DFT results

Task: estimate the r2SCAN result for Ti3MoGa2 [P4/mmm].
Answer: volume 15.7 Å³/atom

Task: estimate the r2SCAN result for Hf$_{4}$GaSi [P4/mcc, no. 124].
Answer: volume 19.1 Å³/atom

Q: What does r2SCAN+rVV10 give for K$_{3}$AuS$_{13}$ [P2/c, no. 13]?
A: The volume is 25.2 Å³/atom.

Q: What does r2SCAN give for Ba$_{4}$PtAg$_{3}$ [Pmm2, no. 25]?
A: The volume is 34.4 Å³/atom.

Q: What does r2SCAN give for ThMgSi2 [I41/amd]?
A: The volume is 20.6 Å³/atom.

Q: What does r2SCAN+rVV10 give for C$_{10}$H$_{12}$CdN$_{10}$O$_{4}$S$_{2}$ [P2$_{1}$/c, no. 14]?
A: The volume is 11.1 Å³/atom.

Q: What does r2SCAN+U give for Cu3Zn3Te2O12 [I213]?
A: The volume is 11.0 Å³/atom.

Q: What does r2SCAN+rVV10 give for CsTlCeCl$_{6}$ [P-31c, no. 163]?
A: The volume is 37.3 Å³/atom.

Q: What does r2SCAN+rVV10 give for Y2NBrCl2 [C2/m]?
A: The volume is 24.2 Å³/atom.

Task: estimate the r2SCAN result for Sr$_{2}$PuHfN$_{4}$ [P2/m, no. 10].
Answer: volume 15.3 Å³/atom

Task: estimate the r2SCAN result for La$_{3}$Mg$_{3}$Ir [Fd-3m, no. 227].
Answer: volume 30.1 Å³/atom

Q: What does r2SCAN give for Ca$_{4}$IrZn$_{3}$ [Pmm2, no. 25]?
A: The volume is 25.0 Å³/atom.